r²SCAN predicts that trigonal Fe₃Co₂Pd (P-3m1, #164) (remark: doubtful: it includes the strain energy of another functional's geometry) has a heat of formation of -0.1 eV per atom.
SevenNet-0 (machine-learned potential) predicts that NaBa2LaTi4O12 (P4/mmm) has a lowest optical phonon frequency at Γ (imaginary shown as negative) of -171.2 cm-1.